Simulation summary

Compound  Space group  Functional  Bulk modulus [GPa]
lanthanum ruthenium phosphide (La5Ru19P12)  No. 189  r²SCAN  207
La2OSeF2  P63/m  r²SCAN  81
Li6Gd2UN6  P-31m  r²SCAN  118
La2RhAl3  R-3m  r²SCAN  85
BaZnOTe  No. 186  r2SCAN+rVV10  51
Y3Ir2In3 intermetallic  No. 189  r²SCAN  92
barium hafnium iridium oxide (Ba3HfIr2O9)  No. 194  r²SCAN  155
Nb4Mo3Fe  Pmmm  r²SCAN  203
Zr3Pd12Ag intermetallic  No. 123  r²SCAN  173
La2Pd4InGe3  P-4m2  r²SCAN  111
MgHf2C  P63/mmc  r²SCAN  105
CoC6N6H3  No. 162  r²SCAN  54